Computed values

We ran r2SCAN+rVV10 on a surface Al atom (bonded to 3 N, and to N of the adsorbate; level with the adsorbate-free surface's top heavy atom; one of 3 alike) beside the adsorbed product of the step Hf(NMe2)4 → Hf(NMe2)3* + NMe2* on clean AlN(10$\bar{1}$0) (adsorption density 1.08 nm⁻²) (remark: the product may have lower forms) and found that its shortest bond length Al-N is 1.85 Å, its longest bond length Al-N is 1.90 Å and its bond length Al-N (to the adsorbate) is 1.93 Å.